First-principles data

a Si dangling bond (backed by two Si and one O) near the interface of HfSiO4 on Si(001) (0.7 Å into the Si from interface 1, the upper (001) face of Si against HfSiO4) was studied in r²SCAN (remark: one site in one model; shallow levels aren't counted), where its stable charge with the Fermi level at the VBM of Si equals 1 e and its stable charge with the Fermi level at the CBM of Si equals 0.00 e. Within TASK, interstitial H near the Si(001)/SiO2 interface (7.1 Å into the Si from interface 1, bonded to 2 Si at charge +1, bonded to 1 Si at charge -1) (remark: one site in one model; shallow levels aren't counted; its depth differs with its charge) is found to have a stable charge with the Fermi level at the VBM of Si of 1 e and a stable charge with the Fermi level at the CBM of Si of -1 e. Within HISS, near-interface N vacancy in Si4O5N2/Si(001) (at a depth of 4.1 Å in amorphous Si4O5N2 from interface 1, 3-fold coordinated by Si) (remark: one site in one model; shallow levels aren't counted; the defect moves or rebonds away from this site; includes a wider rearrangement of the stack) is found to have a stable charge with the Fermi level at the VBM of Si of 1 e and a stable charge with the Fermi level at the CBM of Si of -1 e. Within TASK, an N vacancy with added O near the interface of Si3N4 on Si(001) (0.1 Å into the Si from interface 1) (remark: one site in one model; shallow levels aren't counted) is found to have a stable charge with the Fermi level at the VBM of Si of 1 e and a stable charge with the Fermi level at the CBM of Si of 0.00 e.